Simulation summary

Compound; System; Functional; Remark; Result
gaseous Hf(NH2)⁺; singlet, cation of: amidohafnium; PBE0-D3(BJ)//ωB97X-D3(BJ); -; E(triplet) − E(singlet) 0.27 eV
near-interface V_S, amorphous HfO2 on 1L WS2; 1.5 Å into the monolayer WS2 from interface 1, total charge 0, reaction: the S vacancy + H2 → 2 H on its cations; HISS; "one path at one site in one model; not checked against measurements"; energy of reaction (final minus initial state) -0.71 eV
a single Cl adatom on graphene; -; r2SCAN+rVV10; -; "shortest distance to an C atom at the most stable adsorption site 2.87 Å; vertical adatom height in the most favourable adsorption site, referenced to the clean surface's outermost atom 2.85 Å; QTAIM (Bader) charge at the minimum-energy site -0.51 e; magnitude of the Hirshfeld atomic spin population N↑ − N↓ of the adatom at the minimum-energy site 0.40 μB"
2×1-reconstructed Si(100) surface with each dimer atom capped by a single hydrogen atom; reaction Si-H* + SiH3(NSi2H6) → Si-SiH3* + disilazane (ligand exchange on a hydrogen-ended surface), computational cell spanning 1.18 nm^2; HSE06-D3(BJ)//r2SCAN+rVV10 with a CCSD(T) cluster correction; not checked against measurements; "E(pre-reaction complex) − E(surface) − E(gas-phase reactant) -0.58 eV; overall reaction energy ΔE (isolated reactants → isolated products) 0.24 eV; net energy change for adsorption plus surface reaction, starting from separated reactants and excluding product desorption -0.12 eV; desorption energy E_des of the gaseous product 0.37 eV"
capture of a free electron by vapor-phase IrI(CO)3 with dissociation to IrI(CO)2⁻ + CO; -; r2SCAN-D4//ωB97X-D3(BJ); not checked against measurements; thermochemical threshold Eth(0 K) -0.62 eV
cyclo[CH2CH2CH2CH2CH2CH2] adsorbed on Ir(111); -; r2SCAN+rVV10//rev-vdW-DF2; the same calculation in rev-vdW-DF2 missed its lab check on binding energies; "adsorption free energy in the harmonic approximation at 200 °C and 10 Pa 0.17 eV; adsorption free energy in the harmonic approximation at 300 °C and 10 Pa 0.40 eV; adsorption free energy in the harmonic approximation at 400 °C and 10 Pa 0.63 eV"
third intermediate in the aqueous cleavage of the Si-O bond of Si(OSiH3)2F-OSiH3 (a cluster model of SiO2) by water; "3 further explicit waters, in pure water, associative path; at this point: adduct"; ωB97M-V/SMD//B3LYP-D4; -; "WBI of the Si–O bond to the leaving group 0.35; intrinsic atomic orbital partial charge on the central silicon atom 1.93 e; intrinsic atomic orbital (IAO) charge of the departing oxygen -0.85 e"
amorphous multicomponent oxide with In, Ga and Zn cations in a mole ratio of 2:1:3; "In atom (bonded to 6 O; 2.80 Å from the defect) at interstitial H (charge -1; as a hydroxyl; nearest metals In at 2.5 Å, Zn at 2.7 Å, In at 2.8 Å, In at 2.8 Å and In at 3.1 Å)"; r²SCAN; "such values missed their lab check, which had only other elements; a learned potential made the glass; it may ionize in a larger cell; metals trap two of the electrons, and in HSE06 such forms are almost never as stable as charge +1; includes a lasting rearrangement of the glass"; "QCC C_Q for In-115 218 MHz; EFG tensor asymmetry 0.38"